{"compound": "a Si dangling bond (backed by three C) near the interface of SiO2 on the polar faces of 4H-SiC", "system": "0.8 Å into the 4H-SiC from interface 1, the Si face, (0001), of 4H-SiC against SiO2, total charge 0, reaction: among the atoms of Si-H + H2S, a step that breaks Si-H and S-H and forms Si-H, Si-S and O-H", "method": "HSE06", "remark": "one path at one site in one model; not checked against measurements", "energy of the initial state relative to the neutral passivated site alone and H2S in the gas [eV]": 0.96, "energy of the final state relative to the neutral passivated site alone and H2S in the gas [eV]": 1.86}